DFT results

CuP3O9 [Cc] by r2SCAN and HSE06 (remark: signs depend on the cell's orientation) -> d11 1.3 pC/N, d12 -0.9 pC/N, d13 0.5 pC/N, d15 0.0 pC/N, d24 -1.6 pC/N, d26 0.9 pC/N
CuBO2 [I-42d] by r2SCAN meta-GGA (remark: signs depend on the cell's orientation) -> d14 -0.8 pC/N, d36 -6.6 pC/N
ordered CuGa0.5Al0.5Se2 [I-42m] by r2SCAN meta-GGA (remark: signs depend on the cell's orientation) -> d14 0.2 pC/N, d36 0.6 pC/N
magnesium aluminum oxide Mg7Al22O40 [Cm] by r2SCAN meta-GGA (remark: signs depend on the cell's orientation) -> d31 0.0 pC/N, d32 -0.2 pC/N, d33 0.2 pC/N, d35 -0.4 pC/N
Zr2RuPtBi2 [I-42d] by r2SCAN meta-GGA (remark: signs depend on the cell's orientation) -> d14 10.8 pC/N, d36 15.6 pC/N
copper manganese titanium sulfide Cu2MnTiS4 [I-42m] by r2SCAN and HSE06 (remark: signs depend on the cell's orientation) -> d14 -0.9 pC/N, d36 -7.0 pC/N
melilite-type Ba2ZnGe2OS6 by r2SCAN meta-GGA (remark: signs depend on the cell's orientation) -> d14 -8.3 pC/N, d36 -3.4 pC/N
V6O7F5 [P1] by r2SCAN+U and HSE06 (remark: signs depend on the cell's orientation) -> d11 1.4 pC/N, d12 -1.5 pC/N, d13 0.0 pC/N, d14 -0.2 pC/N, d15 -2.1 pC/N, d16 -1.5 pC/N
Bi4V2O11 [Cm] by r2SCAN meta-GGA (remark: signs depend on the cell's orientation) -> d31 4.6 pC/N, d32 -4.3 pC/N, d33 34.6 pC/N, d35 -38.5 pC/N
bismuth rhodium sulfide BiRhS [P213] by r2SCAN meta-GGA (remark: signs depend on the cell's orientation) -> d14 -2.9 pC/N
BiGaTe [Pm] by r2SCAN+rVV10 and r2SCAN (remark: signs depend on the cell's orientation) -> d31 -0.1 pC/N, d32 -2.0 pC/N, d33 11.4 pC/N, d35 2.2 pC/N
Ca2BeSi2O7 [P-421m] by r2SCAN meta-GGA (remark: signs depend on the cell's orientation) -> d14 10.0 pC/N, d36 1.2 pC/N
Ag2SiS3 [Cc] by r2SCAN meta-GGA (remark: signs depend on the cell's orientation) -> d31 -9.7 pC/N, d32 2.6 pC/N, d33 5.8 pC/N, d35 7.6 pC/N
MgZnS2 [Cm] by r2SCAN meta-GGA (remark: signs depend on the cell's orientation) -> d11 -1.5 pC/N, d12 2.1 pC/N, d13 -0.4 pC/N, d15 -9.6 pC/N, d24 4.2 pC/N, d26 6.4 pC/N
La2MgO2Se2 [P-4m2] by r2SCAN meta-GGA (remark: signs depend on the cell's orientation) -> d15 9.5 pC/N, d31 1.2 pC/N
Cu2HgSiTeS3 [Cm] by r2SCAN meta-GGA (remark: signs depend on the cell's orientation) -> d31 1.1 pC/N, d32 1.7 pC/N, d33 -0.9 pC/N, d35 0.5 pC/N
lithium niobium oxide Li3Nb4O12 [P1] by r2SCAN and HSE06 (remark: signs depend on the cell's orientation) -> d31 1.1 pC/N, d32 1.8 pC/N, d33 -9.3 pC/N, d34 0.2 pC/N, d35 -5.6 pC/N, d36 -5.0 pC/N
ordered Mg0.4Hg0.2Zn0.4Se [I-4m2] by r2SCAN+rVV10 and r2SCAN (remark: signs depend on the cell's orientation) -> d15 -11.8 pC/N, d31 -2.8 pC/N
CdIn4P4S [R3m] by r2SCAN+rVV10 and r2SCAN (remark: signs depend on the cell's orientation) -> d15 -2.2 pC/N, d22 -0.9 pC/N, d31 -0.7 pC/N, d33 1.8 pC/N
bismuth orthogermanate [I-43d] by r2SCAN meta-GGA (remark: signs depend on the cell's orientation) -> d14 -0.8 pC/N [measured: piezoelectric coefficient d14 = 0.87 pC/N (cubic -43m, single crystal)]
K3O(NO2) [I4cm] by r2SCAN meta-GGA (remark: signs depend on the cell's orientation) -> d15 2.8 pC/N, d31 -3.4 pC/N, d33 5.8 pC/N
indium aluminum nitride In2AlN3 [Cmc21] by r2SCAN meta-GGA (remark: signs depend on the cell's orientation) -> d15 5.9 pC/N, d24 5.5 pC/N, d31 3.2 pC/N, d32 3.4 pC/N, d33 -7.4 pC/N
InPSe3S [P1] by r2SCAN+rVV10 and r2SCAN (remark: signs depend on the cell's orientation) -> d21 -0.4 pC/N, d22 1.1 pC/N, d23 -0.7 pC/N, d24 -2.8 pC/N, d25 1.5 pC/N, d26 0.8 pC/N
sodium strontium phosphide NaSrP [P-62m] by r2SCAN+rVV10 and r2SCAN (remark: signs depend on the cell's orientation) -> d11 -2.3 pC/N
lithium dihydrogen arsenate [Pna21] by r2SCAN meta-GGA (remark: signs depend on the cell's orientation) -> d15 -13.1 pC/N, d24 1.4 pC/N, d31 -3.2 pC/N, d32 5.9 pC/N, d33 -8.6 pC/N
gallium chromium molybdenum oxide GaCrMoO6 [P42nm] by r2SCAN+U and HSE06 (remark: signs depend on the cell's orientation) -> d15 -4.7 pC/N, d31 -0.8 pC/N, d33 0.4 pC/N
low-temperature argyrodite Li6AsS5I by r2SCAN meta-GGA (remark: signs depend on the cell's orientation) -> d31 -5.3 pC/N, d32 -3.0 pC/N, d33 7.7 pC/N, d35 -1.8 pC/N
K2GeF6 [P63mc] by r2SCAN meta-GGA (remark: signs depend on the cell's orientation) -> d15 2.3 pC/N, d31 1.2 pC/N, d33 1.7 pC/N
ditantalum pentoxide [Cm] by r2SCAN meta-GGA (remark: signs depend on the cell's orientation) -> d11 -4.5 pC/N, d12 2.2 pC/N, d13 4.0 pC/N, d15 0.7 pC/N, d24 -2.2 pC/N, d26 5.4 pC/N
YFe(AsO4)2 [I-4m2] by r2SCAN+U and HSE06 (remark: signs depend on the cell's orientation) -> d15 13.4 pC/N, d31 -0.2 pC/N
B2CS [I-42d] by r2SCAN meta-GGA (remark: signs depend on the cell's orientation) -> d14 3.5 pC/N, d36 3.4 pC/N
Ag3SbSe2S2 [C2] by r2SCAN+rVV10 and r2SCAN (remark: signs depend on the cell's orientation) -> d14 -9.9 pC/N, d16 8.9 pC/N, d21 3.8 pC/N, d22 13.7 pC/N, d23 -11.4 pC/N, d25 -3.7 pC/N